Calculated properties

According to DFT-LDA, a (111)-oriented Ni₆In₂N surface (space group Fm3̄m, No. 225) (4.3 Å thick film) has a theoretical VBM–CBM gap of 0.00 eV.
At the hybrid DFT (HSE06) level, a (100) film of NiAu₂In (t_film ≈ 8 Å, surface ∥ parent {110}_tet) shows a theoretical VBM–CBM gap of 0.00 eV.